Ni4Pt4Ga (space group I4/mmm) by DFT-r2SCAN → cell volume per atom 13.1 Å³ per atom
Ba$_{4}$FeRuO$_{8}$ (space group Cmmm, No. 65) by r2SCAN+U → mean Bader atomic volume of barium 23.0 Å³, mean Bader atomic volume of iron 7.7 Å³, mean Bader atomic volume of ruthenium 9.7 Å³, mean Bader atomic volume of oxygen 13.4 Å³